Calculated properties

hydroxylated (-111) face of monoclinic-phase HfO2 bearing 2.3 terminal and 2.3 bridging OH groups per square nanometer, F atom (bonded to C) of intact adsorbed CF2, adsorbed at a surface density of 0.76 × 10¹⁴ per cm²; HSE06 ΔSCF on r²SCAN+rVV10 geometries (remark: not checked against measurements; at best metastable, as a reacted form is lower; a bond of the surface opens); core-level F 1s binding-energy shift (relative to F bonded to C in gaseous CF2): -4.23 eV
Si(111) surface with each outermost Si atom capped by one H atom, F atom (in ClF, which has no bond to the surface; bonded to Cl) of reacted ClF3 (split into ClF (with no bond to the surface) and 2 × F (on Si)), adsorbed at a surface density of 0.87 × 10¹⁴ per cm²; HSE06 ΔSCF on r²SCAN+rVV10 geometries (remark: not checked against measurements; other products may be lower; less sure, as electrons probably drifted into a level that the hole pulls down; a charge-transfer final state, so the main line may lie higher); core-level F 1s binding-energy shift (relative to F bonded to Cl in gaseous ClF3, a mean over 3 such atoms): -3.27 eV